Calculated properties

When a neutral C vacancy (next to 2 C) in GeSi8C3 (Pmm2) (48-atom cell) is calculated with GFN1-xTB (tight binding), the DOS within ~0.4 eV of EF is 0.303 states/eV per atom.
When Bi3Se3O (P6_3/m) is calculated with HSE06 hybrid DFT (remark: doubtful), the DOS within ~0.4 eV of EF is 0.270 states/eV per atom.
We ran rev-vdW-DF2 on Zr2HfS3Te3 (P1) and found that its DOS within ~0.4 eV of EF is 0.226 states/eV per atom.
We ran r2SCAN meta-GGA on a neutral C interstitial in AlGa3Ni3Pd (R3) (32-atom supercell) and found that its DOS within ~0.4 eV of EF is 0.242 states/eV per atom.
We ran DFT (PBEsol) on Zr substituting for Ta (site 1 of 2) in HfTi2TaN4 (P3m1) (25% Zr) and found that its DOS within ~0.4 eV of EF is 0.355 states/eV per atom.
We ran r2SCAN+rVV10 on MoTiSe2Te2 (P3m1) and found that its DOS within ~0.4 eV of EF is 0.311 states/eV per atom.
We ran GFN1-xTB (tight binding) on a Pt-for-Nb substitution in Nb3S4 (P6_3/m) (on 1 of 12 sublattice sites) and found that its DOS within ~0.4 eV of EF is 0.969 states/eV per atom.
When ScTe (scandium monotelluride) (P6_3/mmc) is calculated with DFT-LDA, the DOS within ~0.4 eV of EF is 0.678 states/eV per atom.
When a neutral Sb vacancy in Hf3Ti7Ga3Sb3 (P-62m) (32-atom cell) is calculated with DFT (PBEsol), the DOS within ~0.4 eV of EF is 0.898 states/eV per atom.
When Sr2Au4InGa3 (P-4m2) is calculated with MS1, the DOS within ~0.4 eV of EF is 0.421 states/eV per atom.
When a neutral Si-on-Ga antisite in Y2GaSi2 (P4/mbm) (30-atom cell) is calculated with mBEEF, the DOS within ~0.4 eV of EF is 0.357 states/eV per atom.
We ran vdW-DF on an Al-for-Ni substitution in NiCo2O4 (nickel cobaltite) (I4_1/amd) (on 1 of 4 sublattice sites) and found that its DOS within ~0.4 eV of EF is 0.473 states/eV per atom, its electron spin polarization in an energy window around EF is -64.30 %, its total spin moment per cell is 4.998 μ_B and its largest atomic spin magnetic moment is 1.295 μ_B.
We ran BEEF-vdW on a neutral Ga vacancy (site 4 of 5) in Ga7InBa2 (P-4m2) (30-atom supercell) and found that its DOS within ~0.4 eV of EF is 0.334 states/eV per atom.
When a Sn-for-Al substitution (next to 6 Al and 6 Cu) in Al4Cu3 (R-3m) (2.78% Sn doping) is calculated with DFT (PBEsol), the DOS within ~0.4 eV of EF is 0.329 states/eV per atom.
When Ga8Cu3Ge4 (C2) is calculated with DFT (PBEsol), the DOS within ~0.4 eV of EF is 0.312 states/eV per atom and the mixing energy relative to CuGe4 and CuGa4 in the P3121 structure is -27.22 meV atom⁻¹.
We ran DFT (PBEsol) on TiMn2Se4 (P1) and found that its DOS within ~0.4 eV of EF is 0.615 states/eV per atom, its electron spin polarization in an energy window around EF is -19.31 % and its largest atomic spin magnetic moment is 3.584 μ_B.